Simulation summary

Q: What does PET-MAD-S 1.6 (machine-learned potential) give for rhombohedral AlAs4B3 (space group R3m)?
A: The volume is 15.8 Å³ per atom.

Task: estimate the GGA-PBEsol result for CuInAl3GaO8 (space group R3m).
Answer: volume 10.2 Å³ per atom

Task: estimate the r²SCAN result for Mn2AlIn (space group P4/mmm).
Answer: volume 16.1 Å³ per atom

Q: What does vdW-DF2 give for tetragonal AuHfPt2 (space group I4/mmm)?
A: The volume is 18.5 Å³ per atom.